First-principles data

wurtzite GaN co-doped with Li (4.17% of cation sites) and Si (8.33% of cation sites), zero stress, single Ga42Si4Li2N48 SQS, lowest-energy unconstrained switching path found, 48 f.u. reversed by HSE06 on r²SCAN+rVV10 geometries (remark: not checked against measurements) → barrier height for polarization switching 102.3 meV per formula unit
ZnO, nearest-neighbor Ag_Zn–Al_Zn pair, charge 0, C1 symmetry, atom: the defect's Al, with 4 O as neighbours by r2SCAN → single-atom spring constant k_max along the stiffest direction with all other atoms clamped 29.4 eV/Å², self-force constant along the middle principal axis with the rest of the lattice frozen 24.2 eV/Å², self-force constant along the softest principal axis with the rest of the lattice frozen 23.5 eV/Å²
α-cristobalite SiO2(101) surface with a single-silanol density of 4.9 nm⁻², reaction O-SiH2(NEt2)* + O3 → O-SiH(NEt2)(OOOH)* (oxidant's insertion; following O-H* + SiH2(NEt2)2 → O-SiH2(NEt2)* + HNEt2; the grafted Si is bonded to one O of the surface), 1.63 nm² slab cell by transition-state theory on RPBE//r²SCAN+rVV10 (remark: not checked against measurements; a lower path may exist; one determinant describes ozone poorly) → log rate (base 10, s⁻¹ per free site) with the gas at 1 Torr as the initial state, at 100 °C -1.6, log rate (base 10, s⁻¹ per free site) with the gas at 1 Torr as the initial state, at 200 °C -0.8, log rate (base 10, s⁻¹ per free site) with the gas at 1 Torr as the initial state, at 300 °C -0.2, log rate (base 10, s⁻¹ per free site) with the gas at 1 Torr as the initial state, at 400 °C 0.2
monoclinic HfO2 (P21/c), Ca on Hf's site next to W on Hf's site, charge +1, spin 1/2, about C1 symmetry, nucleus: Ca with 7 O at 2.22 to 2.43 Å, part of the defect, 2.27 Å from the atom with the most spin by r²SCAN on HSE06 geometries (remark: this charge is never the stable one) → quadrupole coupling constant e²qQ/h of ⁴³Ca -1.74 MHz, integrated spin magnetization in the atom's Voronoi volume -0.001 electrons
amorphous InGaO_x (In/Ga = 1/2), Ga atom (bonded to 4 O; 3.63 Å from the defect) at an O vacancy holding one H (charge +1; as H on metal; the missing O was bonded to 1 In and 2 Ga; nearest metals Ga at 1.9 Å, In at 2.3 Å, Ga at 2.5 Å, Ga at 2.8 Å and Ga at 3.5 Å) by HSE06 on r²SCAN geometries (remark: such values missed their lab check; a learned potential made the glass) → C_Q(⁷¹Ga) -17.6 MHz
amorphous InGaO_x (In/Ga = 1/5), O atom (bonded to 1 In and 2 Ga at 1.85 to 2.25 Å), pristine, quenched model 4 by HSE06 on r²SCAN geometries (remark: such values missed their lab check; a learned potential made the glass) → nuclear quadrupole coupling constant C_Q of ¹⁷O 3.66 MHz
silicon dangling bond with two O back-bonds and one Si back-bond near the SiO2/Si(111) interface, 1.4 Å into the amorphous SiO2 from interface 1, total charge 0, reaction: Si-H + H′2 → Si-H′ + HH′ by r²SCAN+rVV10 (remark: one path at one site in one model; the same calculation in HSE06 missed its lab check) → IS energy vs. isolated neutral passivated site + H2(g) 0.04 eV, energy of the activated complex (ref. charge-neutral passivated site alone and free H2) 2.06 eV, product-state energy referenced to the isolated neutral passivated defect and gaseous H2 0.04 eV
TiN(100), initially bare, with N swapped for 2 O at 1.4 nm⁻², recoil ejection of TiO from the surface, Ti at z_top − 2.24 Å (z_top = highest atom), TiO kicked as one unit along the outward normal with its shared ligands, bonded to the surface via 4 Ti-N and 4 O-Ti, A = 0.71 nm², T = 0 K, 12.45 eV recoil, single trajectory by r²SCAN molecular dynamics → potential energy change at 8.82 fs 1.62 eV, potential energy change at 18.4 fs 3.63 eV, potential energy change at 29.06 fs 5.51 eV, potential energy change at 42.02 fs 7.34 eV, potential energy change at 60.04 fs 8.72 eV, potential energy change at 82.49 fs 9.66 eV